DFT results

| crystal | space group | theory | volume-normalised absorption cross-section of a small spherical particle in water over 400–700 nm [μm²/μm³] | volume-normalised absorption cross-section of a small spherical particle in water over 700–1350 nm [μm²/μm³] |
|---|---|---|---|---|
| tetragonal Cr1 P1 Zr1 | P4/nmm, no. 129 | r²SCAN | 13 | 4.3 |
| tetragonal La1 Pd4 Si4 Sr1 | P4/mmm, no. 123 | r²SCAN | 30 | 5.7 |
| hexagonal Hf1 Si1 Zr1 | P-62m, no. 189 | r²SCAN | 16 | 3.6 |
| tetragonal Au1 Ni3 Sb4 Sr2 | P-4m2, no. 115 | r²SCAN | 21 | 8.7 |
| hexagonal Al1 La1 Pd1 | P-62m, no. 189 | r²SCAN | 19 | 5.7 |
| orthorhombic Ge3 Ni2 | Pnma, no. 62 | r²SCAN | 11 | 3.9 |
| monoclinic Ba1 Ga1 Pd1 | C2/m, no. 12 | r²SCAN | 32 | 5.4 |
| Y2MgZrO | P4/mmm | r²SCAN | 18 | 7.0 |